Computed values

Tl₃SbBr₆ (Fm3̄m, no. 225), using the Cs₃SbBr₆ cell parameters by PBEsol → calculated bandgap 1.42 eV
NbPt2Se4Te2 (Cm), +0.5% uniaxial strain along [010] by rev-vdW-DF2 → V/N 23.3 Å^3/atom
ilmenite-type ZnGeO3 (R-3), +2.25% shear strain between [0001] and [1-100] by LDA → calculated smallest direct gap 2.631 eV
Mg4GaIn5 (P4/mmm) by r²SCAN → N(E) within ~0.2 eV of EF 0.351 states/eV per atom
BiSbTe₃, sheet by LDA → electron affinity (EA) 4.61 eV
B2PAs (I-42d), +0.8% uniaxial strain along [001] by HSE06 → cell parameter a 4.637 angstrom, lattice parameter c 9.348 angstrom, crystallographic density Dx 4.214 g/cm³, average nearest-neighbor distance ⟨dNN⟩ 1.990 angstrom, minimum first-shell coordination distance d_min of P 1.965 angstrom, largest P–ligand distance in the first coordination shell 1.965 angstrom
Fe (Fm3̄m, no. 225), uniaxial ε_[111] = +1.5%, ε⊥ = 0 by rMS-RPBEl (remark: doubtful) → largest single-site spin moment (m_max) 2.464 Bohr magnetons, energy relative to the unstrained structure 107.0 meV/atom, applied uniaxial stress (σ > 0 for tension) -29.50 GPa; vs experimental value: unstrained Fe (γ, Fm-3m): ordered moment = 0.7 μB (for Fe, neutron diffraction)
Pb4Zn3Se7 (R3m), at 2 GPa by PBEsol → cell parameter a 3.987 angstrom, lattice parameter c 70.28 angstrom, crystallographic density Dx 8.125 g/cm³, average nearest-neighbor distance ⟨dNN⟩ 2.799 angstrom, minimum first-shell coordination distance d_min of Pb 2.965 angstrom, largest Pb–ligand distance in the first coordination shell 3.004 angstrom